First-principles data

Crystal	Functional	Calculated electronic band gap [eV]
chalcopyrite CuBTe2	r2SCANh	1.80